Computed values

compound  space group  method  valence split off energy [eV]  valence spin splitting [meV]  conduction spin splitting [meV]  conduction spin splitting coefficient α [eV Å]
HgInSI  P3m1  r2SCAN + spin-orbit coupling  0.90  0.00  8  0.37